First-principles data

## elementary step CHCCHC* → 2CHC* on the Ru(0001) surface
harmonic transition-state theory on rev-vdW-DF2 results
remark: this method missed its lab check on barriers
log10 of the forward rate constant in s⁻¹ (200 °C): 1.1
log10 of the forward rate constant in s⁻¹ (300 °C): 3.3
log10 of the forward rate constant in s⁻¹ (400 °C): 4.8
log10 of the backward rate constant in s⁻¹ (300 °C, per site at unit coverages): 2.1

## *AlH3Br → *AlH2Br + *H over Mo(110)
harmonic transition-state theory on optB88-vdW//rev-vdW-DF2 results
remark: the same calculation in rev-vdW-DF2 missed its lab check on barriers; a bond is so stretched that an adsorbate may be little more than its pieces
log10 of the forward rate constant in s⁻¹ (200 °C): 12.5
log10 of the forward rate constant in s⁻¹ (300 °C): 12.6
log10 of the forward rate constant in s⁻¹ (400 °C): 12.6